Calculated properties

amorphous oxide with a metal composition of In:Ga:Zn = 3:2:1, O atom (bonded to 3 In and 1 Ga; 3.61 Å from the defect) at interstitial H (charge +1; as a hydroxyl; nearest metals Ga at 2.4 Å, In at 2.6 Å, Ga at 2.7 Å, Ga at 3.1 Å and Ga at 3.2 Å) / HSE06 on r2SCAN geometries (remark: such values missed their lab check; a learned potential made the glass; includes a lasting rearrangement of the glass) / ¹⁷O C_Q -2.40 MHz